Calculated properties

crystal	space group	theory	result
Nb-Ni-Rh compound Nb6NiRh	Pm-3	r2SCAN	principal component of the electric field gradient at the niobium site 11.4 ×10²¹ V/m²; EFG asymmetry parameter η at the Nb site 0.32; abs(CQ) for Nb 87.9 MHz; Nb NQR frequency ν_NQR (highest line) 14.5 MHz; principal component of the electric field gradient at the nickel site 0.00 ×10²¹ V/m²; principal component of the electric field gradient at the rhodium site 0.00 ×10²¹ V/m²
Ag2BiInS4	Pmn21	r2SCAN+rVV10	mh* along b 0.65 m_0; a-axis hole mass mh,a 1.2 m_0; mh* along c 1.5 m_0